First-principles data

[transition-state theory on r2SCAN+rVV10] hydroxylated (101) surface of α-cristobalite SiO2 with 4.9 single silanol groups nm⁻², etch step (*O)3Si(OH) + HF(g) + HF(g) → (*O)3SiF + HF(g) + H2O(g) (HF replacing OH, with a second HF as the proton's relay), 1.63 nm² cell (remark: this method missed its lab check on barriers; the products lie above the transition state): log10 of the rate coefficient in s⁻¹ for crossing the activation barrier from the adsorbed state, 25 °C = -3.1, log10 of the rate coefficient in s⁻¹ for crossing the activation barrier from the adsorbed state, 250 °C = 3.2, log10 of the rate coefficient in s⁻¹ for crossing the activation barrier from the adsorbed state, 600 °C = 6.5